First-principles data

Compound	Space group	Method	Remark	Result
Rb2LiNpCl6	#225	r²SCAN+rVV10	-	volume 28.4 Å³/atom
SrCaBr4	#10	r²SCAN+rVV10	-	electrons per atom (filled shells, Br 4p) 5.7; band centre from the valence band top (filled shells, Br 4p) -1.27 eV
FrCoFeF6	#74	r²SCAN+U	-	formation energy -2.69 eV/atom
MoGa12	#229	r2SCAN meta-GGA	-	volume 17.7 Å³/atom
Zn2As2O7	#12	r2SCAN meta-GGA	-	gap slope with pressure 37.6 meV/GPa; calculated gap slope with log volume -4.33 eV; calculated least direct gap slope with log volume -4.85 eV; hydrostatic bulk modulus 115 GPa
LaPd4In6	#187	r2SCAN meta-GGA	metallic, and in good metals electrons carry most of the heat	bulk over shear modulus 3.18; longitudinal sound speed 3.95 km/s; transverse sound speed 1.86 km/s; mean sound speed 2.09 km/s; Debye temperature 226 K; minimum lattice thermal conductivity 0.56 W/(m K)
Cs3ZrOF5	#107	r2SCAN meta-GGA	-	electrons per atom (filled shells, Cs 5p) 5.9; band centre from the valence band top (filled shells, Cs 5p) -6.77 eV; electrons per atom (filled shells, Zr 4d) 1.7; band centre from the valence band top (filled shells, Zr 4d) -2.87 eV; electrons per atom (filled shells, O 2p) 5.0; band centre from the valence band top (filled shells, O 2p) -0.27 eV
RbWSbO6	#46	r2SCAN meta-GGA	-	hole mass (along a) 3.0 m_e; hole mass (along b) 3.1 m_e; hole mass (along c) 6.0 m_e
LaZn2In2	I4/mmm	r2SCAN meta-GGA	-	reflectance (450 nm) 59 %; reflectance (550 nm) 57 %; reflectance (633 nm) 59 %; reflectance (650 nm) 59 %
PrAlGe	#109	r2SCAN meta-GGA	-	formation energy -0.78 eV/atom
Y3Pd3Zn8	#71	r2SCAN meta-GGA	-	electrons per atom (filled shells, Y 4d) 2.5; band centre from the Fermi level (filled shells, Y 4d) -2.31 eV; electrons per atom (filled shells, Pd 4d) 9.4; band centre from the Fermi level (filled shells, Pd 4d) -3.26 eV; electrons per atom (filled shells, Zn 3d) 10; band centre from the Fermi level (filled shells, Zn 3d) -7.46 eV
Ni3GeAs	#59	r2SCAN meta-GGA	-	formation energy -0.23 eV/atom